DFT results

With r2SCAN+rVV10, we obtain for (H3O)AsF6 (P-1, #2) a mean Bader basin volume (H) of 1.3 Å³, a mean Bader basin volume (As) of 5.0 Å³, a mean Bader basin volume (O) of 15.3 Å³ and a mean Bader basin volume (F) of 13.7 Å³.
Calculations on CaAgP (Pnma, #62) with r²SCAN yield a mean Bader basin volume (Ca) of 13.4 Å³, a mean Bader basin volume (Ag) of 20.4 Å³ and a mean Bader basin volume (P) of 26.1 Å³.
With r²SCAN, we obtain for Pa3P4 (I-43d, #220) a mean Bader basin volume (Pa) of 19.5 Å³ and a mean Bader basin volume (P) of 21.0 Å³.
With r²SCAN, we obtain for Sc2MgSn2 (P4/mbm, #127) a mean Bader basin volume (Sc) of 13.9 Å³, a mean Bader basin volume (Mg) of 10.2 Å³ and a mean Bader basin volume (Sn) of 39.3 Å³.
With r²SCAN, we obtain for YSc4Si4 (P212121) a mean Bader basin volume (Y) of 16.3 Å³, a mean Bader basin volume (Sc) of 12.0 Å³ and a mean Bader basin volume (Si) of 28.3 Å³.
With r²SCAN, we obtain for ZrRhZnAl (F-43m, #216) a mean Bader basin volume (Zr) of 13.4 Å³, a mean Bader basin volume (Rh) of 24.1 Å³, a mean Bader basin volume (Zn) of 15.8 Å³ and a mean Bader basin volume (Al) of 10.1 Å³.
With r2SCAN+rVV10, we obtain for Ra2SrBi2 (Cmc21, #36) a mean Bader basin volume (Ra) of 39.6 Å³, a mean Bader basin volume (Sr) of 23.7 Å³ and a mean Bader basin volume (Bi) of 69.3 Å³.
With r²SCAN, we obtain for HfZrTiAl (I-4m2, #119) a mean Bader basin volume (Hf) of 21.1 Å³, a mean Bader basin volume (Zr) of 19.3 Å³, a mean Bader basin volume (Ti) of 15.0 Å³ and a mean Bader basin volume (Al) of 22.4 Å³.
Calculations on YPd2F11 (I4/mcm, #140) with r²SCAN yield a mean Bader basin volume (Y) of 12.1 Å³, a mean Bader basin volume (Pd) of 10.4 Å³ and a mean Bader basin volume (F) of 13.5 Å³.
With r²SCAN, we obtain for Cs2AgF4 (Cmce, #64) a mean Bader basin volume (Cs) of 35.1 Å³, a mean Bader basin volume (Ag) of 14.7 Å³ and a mean Bader basin volume (F) of 15.5 Å³.
Calculations on Au2SnTe3 (Imm2, #44) with r2SCAN+rVV10 yield a mean Bader basin volume (Au) of 29.3 Å³, a mean Bader basin volume (Sn) of 27.7 Å³ and a mean Bader basin volume (Te) of 35.3 Å³.
With r²SCAN, we obtain for Zr2ZnP (Amm2, #38) a mean Bader basin volume (Zr) of 15.7 Å³, a mean Bader basin volume (Zn) of 17.5 Å³ and a mean Bader basin volume (P) of 21.5 Å³.
With r2SCAN+rVV10, we obtain for AtI (Cmcm, #63) a mean Bader basin volume (At) of 44.7 Å³ and a mean Bader basin volume (I) of 43.0 Å³.
Calculations on La5AsS5 (C2/m, #12) with r2SCAN+rVV10 yield a mean Bader basin volume (La) of 22.3 Å³, a mean Bader basin volume (As) of 33.2 Å³ and a mean Bader basin volume (S) of 33.1 Å³.
Calculations on CaNi2Si (Cmcm) with r²SCAN yield a mean Bader basin volume (Ca) of 14.4 Å³, a mean Bader basin volume (Ni) of 18.1 Å³ and a mean Bader basin volume (Si) of 16.1 Å³.
With r²SCAN, we obtain for Y2ScSbO7 (Imma, #74) a mean Bader basin volume (Y) of 12.5 Å³, a mean Bader basin volume (Sc) of 8.4 Å³, a mean Bader basin volume (Sb) of 8.9 Å³ and a mean Bader basin volume (O) of 13.7 Å³.
Calculations on AgTa(AsO4)2 (P-3m1) with r²SCAN yield a mean Bader basin volume (Ag) of 18.5 Å³, a mean Bader basin volume (Ta) of 8.8 Å³, a mean Bader basin volume (As) of 7.4 Å³ and a mean Bader basin volume (O) of 15.3 Å³.
With r2SCAN+rVV10, we obtain for K2Ac2NpS6 (C2/m) a mean Bader basin volume (K) of 22.5 Å³, a mean Bader basin volume (Ac) of 25.3 Å³, a mean Bader basin volume (Np) of 19.5 Å³ and a mean Bader basin volume (S) of 37.0 Å³.
With r²SCAN, we obtain for La4Ag2Au5 (P2/m, #10) a mean Bader basin volume (La) of 22.5 Å³, a mean Bader basin volume (Ag) of 24.3 Å³ and a mean Bader basin volume (Au) of 28.3 Å³.
Calculations on YbPtIn4 (Cmcm, #63) with r²SCAN yield a mean Bader basin volume (Yb) of 18.3 Å³, a mean Bader basin volume (Pt) of 25.4 Å³ and a mean Bader basin volume (In) of 23.9 Å³.
With r2SCAN+U+rVV10, we obtain for K3Ti2Br9 (P21, #4) a mean Bader basin volume (K) of 23.1 Å³, a mean Bader basin volume (Ti) of 10.2 Å³ and a mean Bader basin volume (Br) of 37.9 Å³.
Calculations on Hf3TiPt4 (Pm) with r²SCAN yield a mean Bader basin volume (Hf) of 13.1 Å³, a mean Bader basin volume (Ti) of 10.1 Å³ and a mean Bader basin volume (Pt) of 23.8 Å³.
Calculations on MoPd5Cu4 (P4/mmm) with r²SCAN yield a mean Bader basin volume (Mo) of 13.9 Å³, a mean Bader basin volume (Pd) of 15.6 Å³ and a mean Bader basin volume (Cu) of 11.0 Å³.
Calculations on C12H11IN2O (P-1, #2) with r2SCAN+rVV10 yield a mean Bader basin volume (C) of 9.9 Å³, a mean Bader basin volume (H) of 6.4 Å³, a mean Bader basin volume (O) of 16.4 Å³, a mean Bader basin volume (N) of 13.6 Å³ and a mean Bader basin volume (I) of 47.0 Å³.
Calculations on MgO (R-3m, #166) with r²SCAN yield a mean Bader basin volume (Mg) of 4.5 Å³ and a mean Bader basin volume (O) of 14.2 Å³.
Calculations on Cs3Hf2P5S18 (Cc, #9) with r2SCAN+rVV10 yield a mean Bader basin volume (Cs) of 39.4 Å³, a mean Bader basin volume (Hf) of 12.2 Å³, a mean Bader basin volume (P) of 10.0 Å³ and a mean Bader basin volume (S) of 31.3 Å³.
With r²SCAN, we obtain for ScNi2Si2 (P4/nmm) a mean Bader basin volume (Sc) of 10.8 Å³, a mean Bader basin volume (Ni) of 14.7 Å³ and a mean Bader basin volume (Si) of 13.9 Å³.
Calculations on Nb4GeC2N (P-6m2, #187) with r²SCAN yield a mean Bader basin volume (Nb) of 12.0 Å³, a mean Bader basin volume (Ge) of 20.0 Å³, a mean Bader basin volume (C) of 11.1 Å³ and a mean Bader basin volume (N) of 12.1 Å³.
With r²SCAN, we obtain for Ca8PtAu2 (C2/m) a mean Bader basin volume (Ca) of 21.9 Å³, a mean Bader basin volume (Pt) of 67.8 Å³ and a mean Bader basin volume (Au) of 67.1 Å³.
Calculations on PdAu5Zn6 (Cmmm, #65) with r²SCAN yield a mean Bader basin volume (Pd) of 17.1 Å³, a mean Bader basin volume (Au) of 19.8 Å³ and a mean Bader basin volume (Zn) of 11.3 Å³.
With r2SCAN+U+rVV10, we obtain for K2NaCu2Cl6 (C2/m, #12) a mean Bader basin volume (K) of 22.3 Å³, a mean Bader basin volume (Na) of 8.9 Å³, a mean Bader basin volume (Cu) of 15.5 Å³ and a mean Bader basin volume (Cl) of 33.2 Å³.
With r2SCAN+rVV10, we obtain for Sr3LaTe4 (Cmmm) a mean Bader basin volume (Sr) of 20.4 Å³, a mean Bader basin volume (La) of 25.1 Å³ and a mean Bader basin volume (Te) of 50.0 Å³.